Calculated properties

crystal	space group	system	theory	remark	result	measured
Ti2ZrCN2	I4/mmm	-4.5% biaxial strain in the (110) plane	DFT (r2SCAN)	-	volume 10.1 Å3/atom	-
manganese thiophosphate	-	nanosheet, under an in-plane biaxial strain of +1.5%	DFT (PBE)	-	ionization energy 5.40 eV	-
MnMoAs2Cl2	Cm	+0.8% biaxial strain in the (001) plane	rev-vdW-DF2	-	N(E) within ~0.2 eV of EF 0.524 states/eV per atom; near-EF spin polarization -8.40 %; maximum site-projected spin moment 2.463 μB; strain energy per atom 0.898 meV atom⁻¹; mean in-plane stress σ∥ (positive = tensile) 0.718 GPa	-
W4S7Se	P3m1	+1% biaxial strain in the (0001) plane	GFN1-xTB (tight binding)	-	harmonic mean of the directional hole effective masses 0.714 m_e; strain energy per atom 2.471 meV atom⁻¹; mean in-plane stress σ∥ (positive = tensile) 2.267 GPa	-
ordered W0.25Mo0.75Se3	Pm	-	r²SCAN+rVV10	doubtful: it includes the strain energy of another functional's geometry	formation energy -0.11 eV/atom	-
B2 AuZn	Pm-3m	-	DFT (r2SCAN)	without LO-TO splitting	highest phonon wavenumber at q = 0 (without LO–TO splitting) 137 cm^-1	-
W3N8	Cmmm	biaxially strained by +1% in the (100) plane	rev-vdW-DF2	-	N(E) within ~0.4 eV of EF 0.608 states/eV per atom	-
hexagonal InGaO3	-	-	HSE03	-	computed VBM–CBM gap 3.04 eV	InGaO3 (β-Ga2O3 type, C2/m): band gap 3.3 eV (approximate)